PBE run on WMoN2 (space group P-3m1) finished: mean density of states in a window of roughly ±0.2 eV centred on EF = 0.447 states/eV per atom, avg. Fermi velocity vF = 7.223 10⁵ m/s